{"compound": "Si(100)-(2×1), with one H on each dimer atom", "system": "etch step (*Si)2(*SiH)Si• + F2(g) → (*Si)2(*SiH)SiF + F(g) (the dangling bond taking F from F2), 1.18 nm² cell", "method": "r2SCAN+rVV10", "remark": "its k-points omit Γ, so the gap may be too wide", "calculated HOMO–LUMO gap of the thin slab before the step, including surface states [eV]": 1.13}
{"compound": "clean RuAl(110)", "system": "ordered monolayer of the carboxylic acid C7H5F9O2 (R-COOH → RCOO* + ½ H2, R = 1H,1H,2H,2H-perfluorohexyl), packing density 3.19 molecules/nm², 2 per supercell", "method": "optB88-vdW on rev-vdW-DF2 geometries", "remark": "this kind of calculation missed its lab check; r2SCAN+rVV10's magnetism here may be an artefact; such changes were mostly too negative; noisy by about 0.05 eV", "Φ_coated − Φ_uncoated [eV]": 0.88}
{"compound": "bare α-Al2O3(1-102)", "system": "C atom (bonded to H and 2 C) of intact adsorbed acetylacetone (enol), coverage 0.82 per nm²", "method": "r2SCAN on r2SCAN+rVV10 geometries", "remark": "at best metastable, as a reacted form is lower", "Bader effective charge of carbon in the ground state [e]": 0.18, "Bader charge on C in the core-hole state, including the charge of the hole [e]": -1.27, "gain in QTAIM electron population of the adsorbate due to the core hole (exaggerates the charge transfer)": 0.19}
{"compound": "InAlP₂", "space_group": "P4̄m2, no. 115", "system": "Re dopant on an Al site (ReAl), at the chemical-potential limit giving the lowest formation energy, Δμ(Re) = -0.13 eV, Δμ(Al) = -0.83 eV (elemental references)", "method": "r2SCAN with HSE06 band edges", "remark": "not checked against measurements", "formation energy in the +3 charge state with the Fermi level at the valence band maximum [eV]": 1.76, "formation energy in the +2 charge state with the Fermi level at the valence band maximum [eV]": 1.38, "formation energy in the +1 charge state with the Fermi level at the valence band maximum [eV]": 1.70, "formation energy in the 0 charge state with the Fermi level at the valence band maximum [eV]": 2.48, "formation energy in the -1 charge state with the Fermi level at the valence band maximum [eV]": 4.30, "formation energy in the -2 charge state with the Fermi level at the valence band maximum [eV]": 6.70}